DFT results

| Formula | System | Theory | Remark | Result |
|---|---|---|---|---|
| (101) surface of α-cristobalite SiO2 with a single-silanol density of 4.9 nm⁻² | F atom (bonded to Si of the surface) of reacted PF5 (split into F4HOP (with OH from the slab, with no bond to the surface) and F (on Si)), at a coverage of 0.61/nm² | r2SCAN ΔSCF on r2SCAN+rVV10 geometries | not checked against measurements; other products may be lower | ΔBE F 1s vs. gaseous PF5 reference averaged over 5 F atoms bonded to P -2.37 eV; ΔBE_i(F 1s) vs. gas-phase PF5 (F bonded to P), mean over 5 such atoms -1.16 eV; screening-induced part of the F 1s core-level shift relative to the average of 5 F atoms bonded to P in free PF5 molecules -1.21 eV |
| hydroxylated anatase TiO2 (001) facet with 4.7 singly coordinated OH groups per nm² | F atom (bonded to Ti of the surface) of intact adsorbed ClF3, at a coverage of 0.78/nm² | HSE06 ΔSCF on r2SCAN+rVV10 geometries | not checked against measurements; the real surface's full reconstruction is left out; partly dissociated, with a bond stretched by over 18% | ΔBE F 1s vs. gaseous ClF3 reference averaged over 3 F atoms bonded to Cl -3.34 eV |
| Cu(111) (clean surface) | F atom (bonded to Ga, and to Cu of the surface; one of 2 alike) of intact adsorbed GaF3, at a coverage of 1.14/nm² | RPBE ΔSCF on r2SCAN+rVV10 geometries | not checked against measurements | ΔBE(F 1s) vs. F bonded to Ga in GaF3(g) (adsorbate-free surface work function Φ added) -4.76 eV |
| bare m-HfO2(-111) surface | F atom (bonded to C; one of 2 alike) of intact adsorbed CHF3, at a coverage of 0.76/nm² | PBEsol ΔSCF on r2SCAN+rVV10 geometries | not checked against measurements | ΔBE(F 1s) vs. F bonded to C in CHF3(g) -0.44 eV |